Simulation summary

* amorphous InGaZnO4, Ga atom (bonded to 4 O; 3.24 Å from the defect) at an O vacancy holding one H (charge -1; as H on metal; the missing O was bonded to 2 In, 1 Ga and 1 Zn; nearest metals In at 1.6 Å, In at 2.0 Å, Zn at 2.2 Å, Ga at 3.3 Å and Ga at 3.4 Å): LAK on r²SCAN geometries (remark: such values missed their lab check; a learned potential made the glass; metals trap two of the electrons, and in HSE06 such forms are almost never as stable as charge +1) ⁷¹Ga QCC (C_Q) 25.2 MHz